Computed values

crystal; symmetry; system; functional; remark; result
TiSn4Se10; -; neutral Va_Se (site 5 of 5) in a sheet, calculated in a cell of 30 atoms; DFT (r2SCAN); -; "vertical distance between the top and bottom atoms 3.510 Å; average outward breathing displacement of the defect's nearest neighbours 0.315 Å; greatest distance moved by any host atom 0.330 Å"
InSbSe3; -; neutral Va_Sb in a sheet, calculated in a cell of 35 atoms; DFT (r2SCAN); -; "vertical distance between the top and bottom atoms 6.643 Å; average outward breathing displacement of the defect's nearest neighbours 0.053 Å; greatest distance moved by any host atom 0.197 Å"
NiTa2S6; -; neutral S vacancy (next to 1 Ni and 2 Ta) in a sheet, 27-atom cell; DFT (r2SCAN); -; "vertical distance between the top and bottom atoms 3.566 Å; average outward breathing displacement of the defect's nearest neighbours 0.048 Å; greatest distance moved by any host atom 0.403 Å"
MgSn3O4; -; neutral Va_Mg in a sheet, calculated in a cell of 32 atoms; hybrid DFT (HSE06); -; "vertical distance between the top and bottom atoms 2.559 Å; average outward breathing displacement of the defect's nearest neighbours 0.180 Å; greatest distance moved by any host atom 0.418 Å"
WMoSeTe3; -; neutral Te vacancy (site 1 of 3) in a sheet, 36-atom cell; DFT (r2SCAN); -; "vertical distance between the top and bottom atoms 3.875 Å; average outward breathing displacement of the defect's nearest neighbours -0.092 Å; greatest distance moved by any host atom 0.199 Å"
TaS2; -; As substituting for S in a sheet, 7.14% As; DFT (r2SCAN); -; "vertical distance between the top and bottom atoms 3.410 Å; average distance from the impurity site to the 3 nearest atoms 2.594 Å; per-atom area change ΔA/A0 0.342 %"
AgBSe2; -; neutral Ag_Se (3-fold site) in a sheet, calculated in a cell of 32 atoms; DFT (PBEsol); -; "vertical distance between the top and bottom atoms 3.973 Å; average outward breathing displacement of the defect's nearest neighbours 0.045 Å"
Bi4Sb2SeTe8; -; neutral Bi vacancy (next to 2 Se and 4 Te) in a sheet, 30-atom cell; DFT (r2SCAN); doubtful: the cell, or its vacuum, may be too small for this result; "vertical distance between the top and bottom atoms 7.733 Å; average outward breathing displacement of the defect's nearest neighbours 0.248 Å; greatest distance moved by any host atom 0.915 Å"
rhombohedral TaSe2H; R3m; 2D form, 2-layer; HSE06+D3; -; "vertical distance between the top and bottom atoms 10.27 Å; average interlayer spacing 6.789 Å"
Sb2Te5; -; neutral Sb_Te (4-fold site) in a sheet, calculated in a cell of 35 atoms; DFT (PBEsol); -; "vertical distance between the top and bottom atoms 4.298 Å; average outward breathing displacement of the defect's nearest neighbours 0.024 Å; greatest distance moved by any host atom 0.097 Å"
In3Se4; -; neutral Va_Se (6-fold site) in a sheet, calculated in a cell of 28 atoms; DFT (r2SCAN); -; "vertical distance between the top and bottom atoms 10.16 Å; average outward breathing displacement of the defect's nearest neighbours 0.021 Å; greatest distance moved by any host atom 0.292 Å"
orthorhombic DySI; Pmmn; 2D form, 2-layer; rVV10; not the ground state; "vertical distance between the top and bottom atoms 15.73 Å; average interlayer spacing 9.021 Å"
AsP5; -; neutral P_As in a sheet, calculated in a cell of 30 atoms; hybrid DFT (HSE06); -; "vertical distance between the top and bottom atoms 3.006 Å; average outward breathing displacement of the defect's nearest neighbours -0.059 Å; greatest distance moved by any host atom 0.106 Å"
Pt3TeS5; -; neutral Va_S (site 5 of 5) in a sheet, calculated in a cell of 27 atoms; hybrid DFT (HSE06); -; "vertical distance between the top and bottom atoms 2.883 Å; average outward breathing displacement of the defect's nearest neighbours 0.001 Å; greatest distance moved by any host atom 0.036 Å"
monoclinic ZrNb2Te6; C2/m; 2D form, 2-layer; r²SCAN+D3(BJ); -; "vertical distance between the top and bottom atoms 10.50 Å; average interlayer spacing 6.792 Å"
ordered PtS0.5Se1.5; -; neutral Va_S (site 1 of 2) in a sheet, calculated in a cell of 36 atoms; hybrid DFT (HSE06); -; "vertical distance between the top and bottom atoms 2.783 Å; average outward breathing displacement of the defect's nearest neighbours -0.007 Å; greatest distance moved by any host atom 0.055 Å"